Simulation summary

TiPdZn2 in F-43m, cubic, (110) surface plane, 10.8 Å thick layer
functional: rMS-RPBEl
remark: doubtful: it includes the strain energy of another functional's geometry
surface energy: 1.57 J/m²

A15 Mo3Ge in Pm-3n, cubic, substitutional magnesium on the germanium site, 1 of 8 replaced
functional: PET-OMAD-S (machine-learned potential)
substitution energy: 1.56 eV